Calculated properties

a slab model of the orthorhombic Pca21 ZrO$_{2}$ (001) surface (free-standing, 2 cation layers) (polar axis c, with 1 × (F⁻ added on the positive face and O replaced by F on the negative face) per 27 Å² cell, faces named by its polarization as cut) was studied in r2SCAN+rVV10 (remark: not checked against measurements; the film left that phase as it relaxed, and what it became depends on the search; the k-mesh can miss a band edge), where its ionization energy at the positive polar face equals 8.76 eV, its ionization potential (IP) of the negative polar face equals 7.90 eV, its electron affinity (positive polarization face) equals 4.56 eV, its EA of the negatively polarized surface equals 3.70 eV and its calculated bandgap (counting any surface states) equals 4.20 eV.
Within one-shot HSE06 on r2SCAN+rVV10 orbitals and geometries, a slab model of the monoclinic HfO$_{2}$ ($\bar{1}$11) surface (P21/c, free-standing, 5 cation layers) (with 4 × (O added as a peroxide) on each face per 44 Å² cell) (remark: not checked against measurements; the k-mesh can miss a band edge) is found to have a mean IE of the two faces of 8.34 eV, a mean electron affinity of the two faces of 3.86 eV and a calculated bandgap (counting any surface states) of 4.48 eV.